Calculated properties

Task: estimate the r²SCAN result for ZrPd3 intermetallic (P63/mmc).
Answer: mean Bader basin volume V_Bader of Zr 12.6 Å3 and mean Bader basin volume V_Bader of Pd 17.2 Å3

Q: What does r2SCAN+U give for Mg3Ni5O8 (magnesium nickel oxide) (R-3m)?
A: The mean Bader basin volume V_Bader of Mg is 4.4 Å3, the mean Bader basin volume V_Bader of Ni is 8.5 Å3 and the mean Bader basin volume V_Bader of O is 11.5 Å3.

Task: estimate the r2SCAN+rVV10 result for C10H12BrNO4 (P-1).
Answer: mean Bader basin volume V_Bader of C 9.3 Å3, mean Bader basin volume V_Bader of H 6.1 Å3, mean Bader basin volume V_Bader of O 14.7 Å3, mean Bader basin volume V_Bader of N 6.8 Å3 and mean Bader basin volume V_Bader of Br 36.1 Å3

Task: estimate the r²SCAN result for Ta5NbW6 intermetallic (Immm).
Answer: mean Bader basin volume V_Bader of Ta 14.7 Å3, mean Bader basin volume V_Bader of Nb 14.1 Å3 and mean Bader basin volume V_Bader of W 18.9 Å3

Q: What does r²SCAN give for La4Ni3Ir intermetallic (Pmm2)?
A: The mean Bader basin volume V_Bader of La is 23.4 Å3, the mean Bader basin volume V_Bader of Ni is 21.3 Å3 and the mean Bader basin volume V_Bader of Ir is 27.3 Å3.

Task: estimate the r²SCAN result for silicon dioxide (SiO2) (Fd-3m).
Answer: mean Bader basin volume V_Bader of Si 2.6 Å3 and mean Bader basin volume V_Bader of O 18.7 Å3

Task: estimate the r²SCAN result for MnGa intermetallic (R-3m).
Answer: mean Bader basin volume V_Bader of Mn 12.8 Å3 and mean Bader basin volume V_Bader of Ga 16.3 Å3

Q: What does r²SCAN give for BaSn(SO4)2 (P-3)?
A: The mean Bader basin volume V_Bader of Ba is 24.0 Å3, the mean Bader basin volume V_Bader of Sn is 22.3 Å3, the mean Bader basin volume V_Bader of S is 3.6 Å3 and the mean Bader basin volume V_Bader of O is 16.7 Å3.

Q: What does r²SCAN give for RhPdZn4 intermetallic (C2/m)?
A: The mean Bader basin volume V_Bader of Rh is 17.2 Å3, the mean Bader basin volume V_Bader of Pd is 17.2 Å3 and the mean Bader basin volume V_Bader of Zn is 12.0 Å3.

Q: What does r²SCAN give for brannerite-type copper metavanadate (C2/m)?
A: The mean Bader basin volume V_Bader of Cu is 9.1 Å3, the mean Bader basin volume V_Bader of V is 6.8 Å3 and the mean Bader basin volume V_Bader of O is 12.7 Å3.

Q: What does r2SCAN+rVV10 give for HfSeS (P21/m)?
A: The mean Bader basin volume V_Bader of Hf is 12.5 Å3, the mean Bader basin volume V_Bader of Se is 31.0 Å3 and the mean Bader basin volume V_Bader of S is 28.4 Å3.

Task: estimate the r²SCAN result for Y4Pt2In5 intermetallic (P2/m).
Answer: mean Bader basin volume V_Bader of Y 16.3 Å3, mean Bader basin volume V_Bader of Pt 26.6 Å3 and mean Bader basin volume V_Bader of In 30.0 Å3